Computed values

| formula | symmetry | system | functional | remark | result |
|---|---|---|---|---|---|
| SnS2 | P-3m1 | 1T polytype, in shear on (0001) along [-1100], other stresses relaxed | optB88-vdW | the indices depend on the axes' setting, which may be turned 180° about c from the usual one | true shear stress (at 1.4% shear strain) 0.14 GPa; true shear stress (at 3.5% shear strain) 0.38 GPa; true shear stress (at 7% shear strain) 0.74 GPa; true shear stress (at 10.5% shear strain) 0.97 GPa; true shear stress (at 12.2% shear strain) 1.01 GPa; true shear stress (at 14% shear strain) 0.99 GPa |
| gas-phase formation of Sn(CH3)3(PH2) and CH4 from Sn(CH3)4 and PH3 by protonolysis | - | - | transition-state theory with Eckart tunneling on PBE0-D3(BJ)//ωB97X-D3(BJ) | the same calculation in ωB97M-V missed its lab check on rates | log10 of the rate constant in cm³ molecule⁻¹ s⁻¹ (100 °C, high-pressure limit) -41.7; log10 of the rate constant in cm³ molecule⁻¹ s⁻¹ (200 °C, high-pressure limit) -35.7; log10 of the rate constant in cm³ molecule⁻¹ s⁻¹ (300 °C, high-pressure limit) -31.7; log10 of the rate constant in cm³ molecule⁻¹ s⁻¹ (400 °C, high-pressure limit) -28.8 |
| fluorinated (-111) surface of monoclinic HfO2 with 18.3 F atoms per nm² | - | As atom (bonded to 3 H, and to Hf of the surface) of intact adsorbed AsH3, adsorbed at an areal density of 0.76/nm² | r2SCAN on r2SCAN+rVV10 geometries | the surface is metastable, as it has a lower form; a bond of the surface opens | Bader charge of As (ground state) 0.70 e; Bader charge of As (with the core hole, counting its charge) 0.53 e; adsorbate's gain of Bader electrons with the core hole (which overstates the charge transfer) 0.17 |
| IrAl | Pm-3m | Ni migration by the vacancy mechanism, on Ir's site, paired with a vacancy of Ir | optB86b-vdW on r2SCAN geometries | not checked against measurements; an upper bound; activation energies built on it missed their lab check | migration barrier (in all three dimensions) 4.15 eV; top of the highest hop in which the guest moves (above the lowest guest-vacancy pair) 2.40 eV |
| the reaction Rh(acac)(cod)* → Rh(cod)* + acac* on Rh(111) precovered with 7.6 O per nm² | - | 1.57 nm² cell, acac: acetylacetonate, cod: 1,5-cyclooctadiene | harmonic transition-state theory on optB88-vdW//rev-vdW-DF2 | the same calculation in rev-vdW-DF2 missed its lab check on clean surfaces' barriers; the layer rearranges into a higher form than its reference, and a lower one may exist; the layer has a lower arrangement that the search missed; the search may have missed a lower arrangement of the layer; may be too fast, as any rise to the separated fragments isn't counted | log10 of the forward rate constant in s⁻¹ (200 °C) 2.3; log10 of the forward rate constant in s⁻¹ (300 °C) 4.2; log10 of the forward rate constant in s⁻¹ (400 °C) 5.6 |
| diamond (C) | - | defect pair of a substitutional Al dopant and a substitutional S dopant (AlC–SC), lowest-energy configuration for each charge state | r2SCAN | - | relaxation volume (charge 0) 18.4 Å³; slope of the formation energy with tensile biaxial strain in the (001) plane (charge 0, minimum over orientations) -1075 meV/%; slope of the formation energy with tensile biaxial strain in the (001) plane (charge 0, maximum over orientations) -848 meV/%; slope of the formation energy with tensile strain under uniaxial stress along [110] (charge 0, minimum over orientations) -704 meV/%; slope of the formation energy with tensile strain under uniaxial stress along [110] (charge 0, maximum over orientations) -357 meV/% |
| tungsten carbide WC | P-6m2 | WC structure, sheared on the (10-10) plane in the [0001] direction, all other stresses zero | r2SCAN | not checked against measurements | engineering shear strain at the peak stress 15.1 % |
| intermetallic Al3Sc | Pm-3m | W substituting for Al at the (111) coherent twin boundary, mirror-related twin domains | r2SCAN (VASP) | - | Bader charge of W (on the site nearest the fault plane) -2.4 e; shortest W-Al distance (on the site nearest the fault plane) 2.752 Å; displacement of W off its site (on the site nearest the fault plane) 0.18 Å; Bader charge of W (far from the fault) -2.2 e; shortest W-Al distance (far from the fault) 2.788 Å; displacement of W off its site (far from the fault) 0.00 Å |
| (001)-oriented polar orthorhombic ZrO2 (space group Pca2_1) between short-circuited (110)-oriented molybdenum electrodes | - | 8 cation planes thick, bcc Mo strained to fit the film, abrupt single-domain model, polarization counted from cubic fluorite, with 1/2 H added for each outermost cation at its top interface, polarized away from the top interface | PBEsol with a finer k-mesh on r2SCAN+rVV10 geometries | not checked against measurements; includes any change in the interface's reconstruction | energy change from the stoichiometric interface (relative to H2 at 0 K, uncorrected) -0.49 eV per H added |
| clean α-Al2O3(0001) | - | F atom (bonded to Ti) of intact adsorbed TiF4, adsorbed at an areal density of 0.73/nm² | r2SCAN ΔSCF on r2SCAN+rVV10 geometries | not checked against measurements; partly dissociated, with a bond stretched by over 18% | initial-state part of the F 1s shift (relative to F bonded to Ti in gaseous TiF4) -1.57 eV |
| wurtzite AlN | P63mc | Ir on Al's site, charge 0, spin 1, about C3v symmetry, nucleus: Al with 4 N at 1.89 to 1.90 Å, 5.4 Å from the atom with the most spin, mean of 3 alike | DD-PBE0 on HSE06 geometries | - | quadrupole coupling eQVzz/h of ²⁷Al 1.84 MHz; net spin on the atom (in its Voronoi cell) 0.001 electrons |
| silicon dangling bond with two Si neighbors and one O neighbor, near the interface between Si(001) and HfO2 | - | 0.6 Å into the Si from interface 2, the lower (001) face of Si against HfO2, total charge 0, reaction: among the atoms of Si-F + H2O, a step that breaks Si-F, Hf-O, O-Hf, Hf-O and O-H and forms Si-O, O-Hf, O-H, Hf-F and Hf-O | RPBE | one path at one site in one model; a more direct path may be much lower; an end point may not be fully relaxed; the products have a lower arrangement; not checked against measurements | reverse barrier 0.37 eV |
| polar Pca2₁ Hf0.5Zr0.5O2 with cation-site La and anion-site F fractions of 12.5% and 6.25% respectively | - | stress-free, Hf14Zr14La4O60F4 SQS supercell, one configuration | r2SCAN+rVV10 | - | density 7.898 g/cm³; effective polar phonon frequency 284 cm-1 |
| gas-phase formation of Ti(CH3O)3Br and HBr from Ti(CH3O)2Br2 and CH3OH by protonolysis | - | - | transition-state theory with Eckart tunneling on r2SCAN-D4//ωB97X-D3(BJ) | the same calculation in ωB97M-V missed its lab check on rates | log10 of the rate constant in cm³ molecule⁻¹ s⁻¹ (100 °C, high-pressure limit) -14.1; log10 of the rate constant in cm³ molecule⁻¹ s⁻¹ (200 °C, high-pressure limit) -14.2; log10 of the rate constant in cm³ molecule⁻¹ s⁻¹ (300 °C, high-pressure limit) -14.3; log10 of the rate constant in cm³ molecule⁻¹ s⁻¹ (400 °C, high-pressure limit) -14.4 |
| titanium aluminum carbide Ti2AlC | P63/mmc | MAX phase, shear on the (0001) plane in the [1-100] direction, all other stress components relaxed | r2SCAN | - | true shear stress (at 1.4% shear strain) 1.67 GPa; true shear stress (at 3.5% shear strain) 4.08 GPa; true shear stress (at 7% shear strain) 7.58 GPa; true shear stress (at 8.8% shear strain) 8.86 GPa; true shear stress (at 10.5% shear strain) 9.72 GPa; true shear stress (at 11.5% shear strain) 9.87 GPa |
| non-crystalline In-Zn oxide of metal composition In:Zn = 5:1 | - | In atom (with a share of the trapped electrons; neighbours O at 2.19, 2.24, 2.40 and 2.50 Å; nearest metal Zn at 2.62 Å; 1.8 Å from the defect) at an O vacancy with one H 2.8 Å away (charge -1; as H on metal; the missing O was bonded to 2 In and 1 Zn; the metals nearest to the vacant site are In at 1.8 Å, Zn at 1.9 Å, In at 2.5 Å, Zn at 2.7 Å and In at 3.6 Å) | r2SCAN | such values missed their lab check, which had only other elements; a learned potential made the glass; it may ionize in a larger cell; metals trap two of the electrons, and in HSE06 such forms are almost never as stable as charge +1; the sign means little, as η is near 1 | quadrupole coupling C_Q of ¹¹⁵In 219 MHz; field-gradient asymmetry η 0.86 |